Calculated properties

Ba2TiPbO6 in No. 38 / TPSS / conduction-band effective mass 0.51 mₑ
Sc2Mn2N3Cl3 in P-6m2 / DFT (LDA) / net magnetization 0.68 μB per atom
CsCl-type CsAu in No. 221, +2.4% uniaxial strain along [001], other dimensions held / DFT (PBE) / hole effective mass (harmonic mean over directions) 0.245 mₑ / strain energy 1.387 meV/atom / uniaxial stress (tension positive) 0.440 GPa
Al5As4Sb in No. 119, -1% biaxial strain in the (001) plane / DFT (PBEsol) (remark: doubtful) / total (electronic + ionic) dielectric constant 12.1
AgReO4 in I41/a, +3.6% biaxial strain in the (100) plane, other dimensions held / WC (remark: doubtful) / hole effective mass (harmonic mean over directions) 2.292 mₑ
CoCu in No. 12, +1.6% uniaxial strain along [100] / DFT (PBE) / atomic volume 11.5 Å3/atom
LiCrAsBr in No. 156 / MACE-MPA-0 (machine-learned potential) / lowest Γ-point phonon frequency excluding acoustic modes (imaginary reported as negative) 75.95 cm-1
Co2Si in Pnnm, on the lattice of Pd2Si / DFT (r2SCAN) / net magnetization 0.97 μB per atom